[DFT-r2SCAN] PrNi2Sb2 [I4/mmm]: quadrupole coupling size (Sb) = 275 MHz, highest NQR line (Sb) = 82.4 MHz